DFT results

[HSE06 on r2SCAN geometries] amorphous multicomponent oxide with In, Ga and Zn cations in a mole ratio of 1:3:2, Ga atom (bonded to 4 O; 3.95 Å from the defect) at interstitial H (charge +1; as a hydroxyl; nearest metals Ga at 2.4 Å, Zn at 2.5 Å, Ga at 2.9 Å, In at 3.0 Å and In at 3.0 Å) (remark: such values missed their lab check; a learned potential made the glass): quadrupole coupling C_Q of ⁷¹Ga = 18.8 MHz
[HSE06] near-interfacial V_O in an amorphous Al₂O₃/InGaZnO₄ bilayer, both layers amorphous, within a-Al₂O₃, 4.3 Å beyond interface 1, first shell of 4 Al (remark: one site in one model; one charge is only metastable; includes a wider rearrangement of the stack; a lower structure may be missing; this method missed its lab check; includes rebonding): mass-weighted displacement ΔQ between the charge states (+2/0) = 16.2 amu^½ Å
[harmonic transition-state theory on optB88-vdW//rev-vdW-DF2] elementary step Ti(NH₃)F* → TiF* + NH₃* on TiN(100) with mixed N/Ti termination (remark: the same calculation in rev-vdW-DF2 missed its lab check on barriers): log10 of the forward rate constant in s⁻¹ (200 °C) = 6.9, log10 of the forward rate constant in s⁻¹ (300 °C) = 8.0, log10 of the forward rate constant in s⁻¹ (400 °C) = 8.7
[HSE06 ΔSCF on r2SCAN geometries] m-HfO₂, H-Al pair (Hᵢ–Al_Hf), charge 0, atom: Al with 6 O at 1.87 to 2.18 Å, part of the defect (remark: such values missed their lab check, which had only other elements): core-level Al 2p binding-energy shift (relative to Al on Hf's site at charge -1) = 0.24 eV
[detailed balance with unit sticking on r2SCAN+rVV10//rev-vdW-DF2] HF surface species on a Mo₃Si(110) slab with silicon termination (remark: the same calculation in rev-vdW-DF2 missed its lab check on binding energies): log10 of the desorption rate constant in s⁻¹ (200 °C) = 11.1, log10 of the desorption rate constant in s⁻¹ (300 °C) = 11.5, log10 of the desorption rate constant in s⁻¹ (400 °C) = 11.8
[ωB97X-D3(BJ)] gaseous PHF⁻, singlet, anion of: fluorohydridophosphorus: P-H distance = 1.435 Å, P-F distance = 1.707 Å, F-P-H angle = 95 degrees
[transition-state theory on optB88-vdW//r2SCAN+rVV10] pristine Cu(111), reaction MoO2Cl2 → MoO2Cl* + Cl* at a full inhibitor layer of butylphosphonic acid (bound by BuPO3H2 → PC4H10O3* + ½ H2; 5.4 per nm²), 1.48 nm² supercell, gas pressure 10 Pa (remark: not checked against measurements; from a constrained structure, not a true saddle; includes a rearrangement of the surface; the inhibitors move aside, over an unknown barrier; the top may be a constrained point on the way into the layer; with estimated vibrations): log10 of the rate constant of the reaction from the adsorbed state in s⁻¹ (400 °C) = -4.3
[r2SCAN] LiNi₂Si in Fm3̄m: lattice constant a = 5.486 Å
[optB88-vdW//rev-vdW-DF2] dissociation of adsorbed RhF₅ into adsorbed RhF₄ and F on Rh(111) (remark: this method puts whole depositions too far uphill): reaction energy (each species adsorbed separately) = -0.74 eV
[HSE06 on r2SCAN geometries] amorphous InGaZnO₄ (a-InGaZnO₄), O atom (bonded to 1 In, 1 Ga and 1 Zn; 3.65 Å from the defect) at interstitial H (charge +1; as a hydroxyl; nearest metals Ga at 2.4 Å, Ga at 2.6 Å, In at 2.7 Å, In at 2.8 Å and In at 2.8 Å) (remark: such values missed their lab check; a learned potential made the glass): quadrupole coupling C_Q of ¹⁷O = 5.62 MHz
[HSE06] F on O's site in a stack of orthorhombic Hf0.5Zr0.5O2 between W(001) electrodes with 6.0 more O per nm², 2.4 Å from the outermost atomic plane of the electrode at interface 1, coordinated by 1 W and 2 Zr, 7.5×10¹³ cm⁻² (remark: one site in one model; only its sign was checked against measurements): shift of the electron barrier (positive if the effective work function rises) = -0.10 eV
[rev-vdW-DF2] c-CH₂CH₂CH₂CH₂CH₂CH/Mo(110) (remark: this method missed its lab check): formation energy (against CH4(g) and H2(g)) = 3.54 eV
[LAK ΔSCF on r2SCAN geometries] amorphous multicomponent oxide with In, Ga and Zn cations in a mole ratio of 5:1:3, O atom (neighbours Zn at 1.96 Å (which has 4 O), Zn at 2.02 Å (5 O), In at 2.13 Å (6 O), In at 2.16 Å (6 O)), non-defective cell, melt-quench realization 2 (remark: not checked against measurements; a learned potential made the glass): core-level O 1s binding-energy shift (relative to its element's mean in the defect-free film) = -0.13 eV
[r2SCAN+rVV10//rev-vdW-DF2] reaction Mo((CH3)3CN)2(N(CH3)2)2(NH2)* → Mo((CH3)3CN)2(N(CH3)2)2(NH)* + H* on Mo/N-terminated β-Mo2N(001) (remark: this method puts whole depositions too far uphill): reaction energy (each species adsorbed separately) = 0.04 eV
[ωB97X-D3(BJ)] gaseous AlOI⁺, doublet, cation of: iodooxoaluminium: Al-O distance = 1.708 Å, Al-I distance = 2.328 Å, I-Al-O angle = 180 degrees
[HSE06] Be on In's site in free-standing monolayer InSe (remark: a lower bound, as the guest's own compounds aren't counted; not checked against measurements): formation energy when neutral (In-rich, with Be from hcp Be) = 0.97 eV, formation energy when neutral (Se-rich, with Be from hcp Be) = -0.32 eV